| Crystal | Symmetry | Case | Method | Remark | Result |
|---|---|---|---|---|---|
| β-Ga2O3 | C2/m | Li on Ga's site next to interstitial H, on the Ga site with 4 O neighbours at a mean 1.84 Å, net spin 1 μB at charge 0 and 0 μB at charge -1 | DFT-r2SCAN | the host also self-traps holes; such energies were too low in their lab check | vertical excitation energy from the VBM to the defect level, initial charge state 0 1.75 eV |
| hexagonal La2O3 | P-3m1 | Sn on La's site, net spin 1 μB at charge -2 and 0 μB at charge -3 | DFT-HSE06 | one charge is never the lowest (negative U); the same atoms are lower as another defect; such energies were too low in their lab check | vertical excitation energy from the defect level to the CBM, initial charge state -3 1.95 eV |
| rutile TiO2 | P42/mnm | Ga on Ti's site, net spin 1 μB at charge 0 and 0 μB at charge -1 | DD-r²SCAN | depends on the cell's size; the host also self-traps holes; such values missed their lab check | vertical excitation energy from the VBM to the defect level, initial charge state 0 1.78 eV |
| bixbyite indium oxide | - | selenium substituting for oxygen (Se<sub>O</sub>), net magnetization 1 μB (q = +5), 0 μB (q = +4) | DD-r²SCAN | it has rearranged away from the named sites; one charge is never the lowest (negative U); an unsure charge correction; the host also self-traps holes; such values missed their lab check | vertical excitation energy from the VBM to the defect level, initial charge state +5 1.62 eV |
| HZO | Pc | sulfur substituting for oxygen (S<sub>O</sub>), O site, 2 Hf + 1 Zr neighbours at a mean 2.11 Å, net moment 0 μB at charge +4 and 1 μB at charge +3, metastable form at charge +4 | DFT-r2SCAN | it has rearranged away from the named sites; one charge is never the lowest (negative U); the host also self-traps holes; such energies were too low in their lab check | vertical excitation energy from the VBM to the defect level, initial charge state +4 2.74 eV |
| monoclinic hafnium oxide | P2<sub>1</sub>/c | nitrogen–tantalum defect pair (N<sub>O</sub>–Ta<sub>Hf</sub>), O sublattice position coordinated by 4 Hf atoms, mean separation 2.20 Å, total spin magnetization 1 μB (charge state +1), 0 μB (charge state 0), metastable state of the +1 defect | DFT-r2SCAN | one charge is never the lowest (negative U); the host also self-traps holes; such energies were too low in their lab check | vertical excitation energy from the VBM to the defect level, initial charge state +1 1.70 eV |
| wurtzite aluminum nitride | P6<sub>3</sub>mc | rhenium substituting for aluminum (Re<sub>Al</sub>), μ<sub>tot</sub>(q = -1) = 1 μB, μ<sub>tot</sub>(q = -2) = 0 μB, q = -1 in a metastable atomic configuration | DFT-r2SCAN | a lower electronic state was found; such energies were too low in their lab check | vertical excitation energy from the defect level to the CBM, initial charge state -2 1.76 eV; vertical luminescence energy for valence-band hole capture, initial defect charge -2 3.14 eV; vertical excitation energy from the VBM to the defect level, initial charge state -1 4.89 eV |
| monoclinic zirconia | P2<sub>1</sub>/c | titanium substituting for zirconium (Ti<sub>Zr</sub>), net magnetization 2 μB (q = +2), 1 μB (q = +1) | DFT-HSE06 | the same atoms are lower as another defect; the host also self-traps holes; such energies were too low in their lab check | vertical excitation energy from the VBM to the defect level, initial charge state +2 1.76 eV |
| silicon-I | - | sulfur–antimony defect pair (S<sub>Si</sub>–Sb<sub>Si</sub>), net magnetization 0 μB (q = +1), 1 μB (q = 0) | HISS | it has rearranged away from the named sites; depends on the cell's size; such values missed their lab check | vertical excitation energy from the defect level to the CBM, initial charge state 0 0.08 eV; vertical luminescence energy for valence-band hole capture, initial defect charge 0 1.33 eV; vertical excitation energy from the VBM to the defect level, initial charge state +1 1.39 eV |
| diamond-cubic germanium | Fd-3m | carbon–carbon defect pair (C<sub>Ge</sub>–C<sub>Ge</sub>), net magnetization 1 μB (q = -1), 0 μB (q = -2) | DFT-r2SCAN | the spin is unsure; the pair isn't bound at some charges; one charge would lose its carrier to a band; such energies were too low in their lab check | vertical excitation energy from the defect level to the CBM, initial charge state -2 0.05 eV; vertical luminescence energy for valence-band hole capture, initial defect charge -2 0.39 eV |
| 4H-silicon carbide | - | germanium–vacancy defect pair (Ge<sub>Si</sub>–v<sub>C</sub>), h site of Si, k site of C, net magnetization 0 μB in the 0 charge state and 1 μB in the -1 charge state, -1 charge state in a metastable structure | DFT-HSE06 | such energies were too low in their lab check | vertical excitation energy from the defect level to the CBM, initial charge state -1 1.01 eV; vertical luminescence energy for valence-band hole capture, initial defect charge -1 2.13 eV |
| α-quartz SiO2 | P3221 | P on Si's site next to P on Si's site, net spin 0 μB at charge +2 and 1 μB at charge +1 | DFT-r2SCAN | one charge is never the lowest (negative U); the pair isn't bound at some charges; such energies were too low in their lab check | vertical excitation energy from the defect level to the CBM, initial charge state +1 6.47 eV; vertical luminescence energy for valence-band hole capture, initial defect charge +1 0.13 eV |